## KP2Ta (I-42d)
r²SCAN results
net magnetization: 0.00 μ_B/atom

## ScAl2BO6 (Pnma), (010) surface
r²SCAN results
surface energy: 1.40 J m⁻²

## (0001)-oriented Hf2NNaS2 surface (P-3m1)
r²SCAN results
surface energy: 0.76 J m⁻²

## Ni6SnW (Pmmn)
r²SCAN results
net magnetization: 0.00 μ_B/atom